First-principles data

Aurivillius-phase Ta$_{2}$Bi$_{2}$SrO$_{9}$ (Cmc2$_{1}$) by HSE06 → net magnetic moment 0.00 μB/atom
tetragonal Ru$_{2}$SrP$_{2}$ (I4/mmm) by r2SCAN → net magnetic moment 0.00 μB/atom
rhombohedral Al$_{31}$NbSb$_{8}$As$_{24}$ (R3m) by r2SCAN+rVV10 (remark: the magnetic order is undecided) → net magnetic moment 0.03 μB/atom
orthorhombic Ni$_{4}$Sc$_{5}$Si$_{6}$ (Immm) by r2SCAN → net magnetic moment 0.00 μB/atom
rhombohedral NiFe$_{3}$Si (R3m) by r2SCAN → net magnetic moment 1.63 μB/atom
tetragonal MoIn$_{2}$O$_{6}$ (P4$_{2}$/mnm) by r2SCAN → net magnetic moment 0.00 μB/atom
PaOs (Cmcm) by r2SCAN → net magnetic moment 0.00 μB/atom
Ti6Al2O (Fm-3m) by r2SCAN → net magnetic moment 0.00 μB/atom